Calculated properties

1. hydroxylated α-cristobalite SiO2(101) (single silanols, 4.9 OH/nm²), reaction Ga-O-H* + Zr(NMe2)4 → Ga-O-Zr(NMe2)3* + HNMe2 (next cycle's ligand exchange; following O-H* + GaMe3 → O-GaMe2* + CH4 and then O-GaMe2* + H2O → O-GaMe(OH)* + CH4 and then O-GaMe(OH)* + H2O → O-Ga(OH)2* + CH4; the grafted Ga is bonded to one O and one OH of the surface), 1.63 nm² cell: HSE06-D3(BJ)//r²SCAN+rVV10 (remark: not checked against measurements; includes a rearrangement of the surface; the starting surface has a lower form) adsorption energy before reaction (negative if bound) -2.41 eV
2. Ge(001)-(2×1) with all other surface sites capped by Cl, reaction SiH3Cl(g) → SiH2Cl* + H* (dissociative adsorption) at the two atoms of one dimer (bare Ge and bare Ge), 2.56 nm² cell: HSE06-D3(BJ)//r²SCAN+rVV10 (remark: not checked against measurements) adsorption energy before reaction (negative if bound) -0.71 eV, reaction energy (from the separated reactants to the product) -1.89 eV